Calculations on Cu2GeO3 (Cc, monoclinic) with r2SCAN yield a m_h* (14° from c*) of 2.4 mₑ and a m_h at 14° to [100] of 3.5 mₑ.
With r2SCAN, we obtain for AuCa2Ge (P2_1/m, monoclinic) an average atomic basin volume of calcium from Bader analysis of 15.1 Å³, an average atomic basin volume of gold from Bader analysis of 35.8 Å³ and an average atomic basin volume of germanium from Bader analysis of 34.9 Å³.